First-principles data

CaSr3N2F2 (R-3m) / r²SCAN+D3(BJ)-ATM (remark: doubtful: it includes the strain energy of another functional's geometry) / energy relative to the composition-weighted average of Sr2NF and Ca2NF in their Fd-3m forms: 17.43 meV/atom
Ca5Sr3N4F4 (Cm) / PBEsol+D3(BJ) (remark: doubtful: it includes the strain energy of another functional's geometry) / energy relative to the composition-weighted average of Sr2NF and Ca2NF in their Fd-3m forms: 25.73 meV/atom